| Formula | Symmetry | Functional | Mean density of states in a window of roughly ±0.4 eV centred on E_F [states/eV per atom] | Degree of spin polarisation around E_F [%] | Largest on-site spin moment [μB] |
|---|---|---|---|---|---|
| IrCo2Al3 | P4/mmm | PBEsol | 0.379 | 8.99 | 0.141 |